Simulation summary

Calculations on K$_3$Ba$_6$SbAs$_2$O$_3$ (space group C2/m) with HLE16 yield a computed smallest direct gap of 1.046 eV.
Calculations on wurtzite AlP (space group P6$_3$mc) with HSE yield a computed smallest direct gap of 3.249 eV. As measured, AlP (zincblende, F-43m) has a smallest direct gap of 3.62 eV (300 K, excitonic gap, photoluminescence).
With DFT-LDA, we obtain for BaHfSb$_2$O$_8$ (space group C2/m) ((001) biaxial strain, ε = +0.75%) a computed smallest direct gap of 2.585 eV.
With HSE, we obtain for Pb$_2$MgZnSe$_4$ (space group Pm) (using the Pb$_2$CdZnSe$_4$ cell parameters) a computed smallest direct gap of 2.543 eV and a harmonic mean of the directional hole effective masses of 0.670 m_0.
Calculations on CaZrSiGeO7 (space group P1) with DFT-LDA yield a computed smallest direct gap of 4.561 eV.
With HSE, we obtain for BaSiS3 (space group C2/m) (on the lattice of BaSiSe3) a computed smallest direct gap of 4.166 eV and a harmonic mean of the directional hole effective masses of 1.784 m_0.
With HSE, we obtain for SnS$_3$ (space group P2$_1$/m) (P = 1.5 GPa) a computed smallest direct gap of 0.615 eV and a median optical transition energy of 2.427 eV.
Calculations on PbZnSSe (space group R3m) with HSE yield a computed smallest direct gap of 1.750 eV.
Calculations on Sr$_4$CaS$_5$ (space group I4/mmm) with DFT-LDA yield a computed smallest direct gap of 2.158 eV.
Calculations on YLuCl2Br4 (space group C2) (-0.75% biaxial strain in the (001) plane) with HSE06+D3 yield a computed smallest direct gap of 5.382 eV, an energy relative to the unstrained structure of 0.453 meV/atom and a mean in-plane stress (negative in compression) of -0.304 GPa.
Calculations on InGa$_5$Al$_2$As$_8$ (space group C2) with DSH yield a computed smallest direct gap of 1.642 eV.
Calculations on CS$_2$ (space group Pnma) with vdW-DF3-opt2 yield a computed smallest direct gap of 2.802 eV.
With HSEsol, we obtain for NaZnAsO$_4$ (space group I$\bar{4}$) a computed smallest direct gap of 5.184 eV.
Calculations on Au$_3$VS$_3$Te (space group R3m) with OFR2 yield a computed smallest direct gap of 0.889 eV.
With HSE, we obtain for SnSiO$_3$ (space group P2/c) a computed smallest direct gap of 3.476 eV.
With HSE, we obtain for CsRb2AsO4 (space group I-42m) (on the lattice of CsK2AsO4) a computed smallest direct gap of 5.356 eV.
With evGW0@PBEsol, we obtain for PtS$_2$ (space group R$\bar{3}$m) a computed smallest direct gap of 2.274 eV.
Calculations on In$_3$GaTeS$_3$ (space group Pm) (biaxially strained by +1% in the (001) plane, cell otherwise fixed) with HSE yield a computed smallest direct gap of 2.068 eV.
With B3LYP, we obtain for LiIn$_3$Sb$_2$Te$_2$ (space group P$\bar{4}$m2) a computed smallest direct gap of 1.262 eV.
Calculations on Bi$_3$SbO$_2$S$_4$ (space group Cm) (P = 1.5 GPa) with sX-LDA yield a computed smallest direct gap of 1.656 eV.
Calculations on Sc$_2$Y$_2$GaN$_5$ (space group R$\bar{3}$m) (using the Sc$_2$In$_2$GaN$_5$ cell parameters) with r²SCAN yield a computed smallest direct gap of 1.386 eV.
Calculations on Rb2AgBiBr6 (space group Fm-3m) with HSE06@PBE yield a computed smallest direct gap of 3.244 eV.
Calculations on Li$_2$CuTaSe$_2$S$_2$ (space group Fmm2) with r²SCAN0 yield a computed smallest direct gap of 3.507 eV.
Calculations on BaSbAsO$_6$ (space group P$\bar{3}$1m) with OFR2 yield a computed smallest direct gap of 2.961 eV.